Simulation summary

compound, case, functional, remark, shortest Al-C distance across the interface [Å], shortest Al-Si distance across the interface [Å], shortest Ni-C distance across the interface [Å], shortest Ni-Si distance across the interface [Å]
the coincidence interface of NiAl(110) with Si-terminated 3C-SiC(111), "matched at 10:14 surface cells, rotated by 10.9°, SiC strained by 1.4% and -0.6%", r²SCAN, an idealized interface, 3.08, 2.46, 2.21, 2.33